First-principles data

W2Mo in P-3m1 was studied in r2SCAN, where its unscreened Drude plasma frequency ħω_p equals 7.78 eV, its position of the lowest plasmon resonance equals 10.66 eV, its solar absorptance αs (opaque) equals 37 %, its fraction of daylight transmitted by a 10-nm-thick film equals 16 %, its spectral extent of optical hyperbolicity equals 0.00 eV and its average imaginary part of the interband relative permittivity (800–2500 nm) equals 20.